Calculated properties

Cs3RbI4 (Cmmm); DFT-PBEsol; bulk elastic modulus 10 GPa
Ba2ScO4 (I4/mmm); AM05; electronic density of states near the Fermi level (within about 0.2 eV) 1.181 states/eV per atom
SnCuGe (F-43m); DFT-r2SCAN; polycrystalline shear modulus in the Voigt-Reuss-Hill approximation 6.68 GPa; Hill-averaged Young's modulus 19.52 GPa; single-crystal elastic constant C11 116.5 GPa; single-crystal elastic constant C12 66.87 GPa; single-crystal elastic constant C44 1.56 GPa; Voigt-Reuss-Hill Poisson ratio ν_VRH 0.461
Cs2SrMnI6 (Fm-3m); TASK; magnetic moment per atom 0.50 μB/atom
PtCuAgSb (F-43m); SevenNet-0 (machine-learned potential); lowest zone-centre optic mode frequency (negative when imaginary) 65.79 1/cm
AgCuAl4 (P3m1); r2SCAN+D3(BJ); intraband plasma frequency ωp (isotropic average) 8.136 eV; free-carrier plasma energy in the ab plane 7.973 eV; ωp ∥ c 8.454 eV; ρ0λ averaged over transport directions 8.993 10⁻¹⁶ Ω m²; ρλ perpendicular to the c-axis 9.104 10⁻¹⁶ Ω m²; ρ0 × λ (∥ c) 8.780 10⁻¹⁶ Ω m²
Ba2Zn2OSe2F2 (I4/mmm); DFT-PBEsol; static relative permittivity 23.7
AlGe3C3N (Pm); AK13; hole effective mass (harmonic mean over directions) 0.491 m_0